SevenNet-l3i5 (machine-learned potential) predicts that GaAlSb2 [Pmn21] (remark: without LO-TO splitting) has a highest zone-center phonon frequency of 277 cm-1.

DFT (LDA) gives PtIrMn3Mo3 [#6] a density of states within about 0.2 eV of the Fermi level of 1.173 states/eV per atom.